HISS gives a nearest-neighbor S_Si–Te_Si pair in diamond cubic Si [#227] (total spin moment of 1 μB in the +1 charge state and 0 μB in the 0 charge state) (remark: depends on the cell's size; such barriers missed their lab check, and real ones can be far lower) a Marcus capture barrier (electron capture at charge +1) of 0.10 eV.
r²SCAN predicts that the Sr_Hf defect in ordered Hf0.5Zr0.5O2 [#7] (total spin moment of 1 μB in the -1 charge state and 0 μB in the -2 charge state) (remark: one charge is never the lowest (negative U); from an extrapolated curve; such barriers missed their lab check, and real ones can be far lower) has a Marcus capture barrier (electron capture at charge -1) of 1.85 eV.
HISS predicts that F on O's site next to a vacancy of Ga in beta-Ga2O3 [C2/m] (on the Ga site with 4 O neighbours at a mean 1.84 Å and the O site with 3 Ga neighbours at a mean 1.91 Å, net spin 1 μB at charge -1 and 0 μB at charge -2, in a metastable form at charge -1) (remark: the host also self-traps holes; such barriers missed their lab check, and real ones can be far lower) has a Marcus capture barrier (hole capture at charge -2) of 0.08 eV.
HISS predicts that C on O's site in bixbyite In2O3 [Ia-3] (net spin 1 μB at charge +3 and 0 μB at charge +2) (remark: it has rearranged away from the named sites; a lower state was found; one charge is never the lowest (negative U); such barriers missed their lab check, and real ones can be far lower) has a Marcus capture barrier (electron capture at charge +3) of 0.03 eV.